Calculated properties

rhombohedral Nb2GaP (R-3m) by BLYP -> lowest optical phonon at the zone centre (negative if imaginary) 141.8 cm⁻¹
tetragonal CrLi8 (I4/mmm), on the lattice of CrAu8 by PBEsol -> lowest optical phonon at the zone centre (negative if imaginary) 144.6 cm⁻¹
rhombohedral KNa2Au3SbP (R3m), +1.6% biaxial strain in the (0001) plane, other dimensions held by PBEsol -> lowest optical phonon at the zone centre (negative if imaginary) 38.18 cm⁻¹
orthorhombic Zn2ZrO4 (Imma) by PBEsol -> lowest optical phonon at the zone centre (negative if imaginary) 39.09 cm⁻¹, mean electronic relative permittivity 4.689, long-wavelength refractive index (mean over directions) 2.165
tetragonal Mg3Au4Al (P4/mmm) by PBEsol -> lowest optical phonon at the zone centre (negative if imaginary) 42.37 cm⁻¹, resistivity from phonons at 300 K (in the basal plane) 8.119 μΩ cm, resistivity from phonons at 300 K (along c) 10.40 μΩ cm, electron-phonon coupling constant λ 0.499, electrons' mean free path at 300 K 11.98 nm
hexagonal MgNi2Ga (P63/mmc) by PBEsol -> lowest optical phonon at the zone centre (negative if imaginary) 92.83 cm⁻¹, resistivity from phonons at 300 K (in the basal plane) 8.390 μΩ cm, resistivity from phonons at 300 K (along c) 15.94 μΩ cm, electron-phonon coupling constant λ 0.292, electrons' mean free path at 300 K 10.11 nm
tetragonal Ru3ZnGa2 (P4/mmm) by HSE06 -> lowest optical phonon at the zone centre (negative if imaginary) 111.7 cm⁻¹
cubic BeZn3Te4 (P-43m), -0.75% biaxial strain in the (111) plane by r²SCAN -> lowest optical phonon at the zone centre (negative if imaginary) 59.23 cm⁻¹, mean electronic relative permittivity 7.587, long-wavelength refractive index (mean over directions) 2.754, birefringence (extraordinary less ordinary index) 0.015
rhombohedral BeHg4S4Se (R3m) by MACE-MPA-0 (machine-learned potential) -> lowest optical phonon at the zone centre (negative if imaginary) 17.06 cm⁻¹
hexagonal ScZr3 (P-6m2) by PET-OMat-S (machine-learned potential) -> lowest optical phonon at the zone centre (negative if imaginary) 63.45 cm⁻¹
tetragonal ZrTaRh2 (P4/mmm) by rev-vdW-DF2 -> lowest optical phonon at the zone centre (negative if imaginary) 97.09 cm⁻¹
orthorhombic Rb2TlKH4 (Cmmm) by BEEF-vdW -> lowest optical phonon at the zone centre (negative if imaginary) -136.3 cm⁻¹